{"formula": "MgSb4", "sg": "P21/c", "xc": "DFT-PBEsol", "density [g/cm³]": 5.500, "mean distance to the nearest neighbour [Å]": 2.842, "lattice constant a [Å]": 5.819, "lattice constant b [Å]": 6.085, "lattice constant c [Å]": 8.830, "β of the conventional cell [°]": 99.08}
{"formula": "lithium bismuthate", "sg": "R3c, no. 161", "case": "same cell size and shape as LiNbO₃", "xc": "DFT (LDA)", "electron effective mass [electron masses]": 0.44}
{"formula": "strontium platinum tin germanide (SrPtSn₂Ge)", "sg": "I4mm, no. 107", "xc": "PET-OMat-S (machine-learned potential)", "formation energy [eV per atom]": -0.6}
{"formula": "Os-Ru-Rh compound OsRuRh₈", "sg": "P2/m, no. 10", "case": "-3% biaxial strain in (100), no Poisson relaxation", "xc": "DFT-r2SCAN", "mean in-plane stress, positive in tension [GPa]": -26.84}